First-principles data

r2SCAN gives HfNF (space group P21/c, No. 14) a splitting of the top two valence bands of 0.00 eV.